{"formula": "OH/H-terminated Ge(100)-(2×1) (one of each per dimer, all OH on the same side of the dimer row)", "case": "Ru atom (in HO4Ru; bonded to 4 O) of reacted RuO4 (turned into HO4Ru (with H from the slab, on Ge)), coverage 0.78 × 10¹⁴ cm⁻²", "xc": "r2SCAN+rVV10", "remark": "other products may be lower", "shortest Ru-O bond distance [Å]": 1.64, "longest Ru-O bond distance [Å]": 2.10, "vertical offset Δz from the highest non-H atom of the pre-adsorption surface [Å]": 1.1}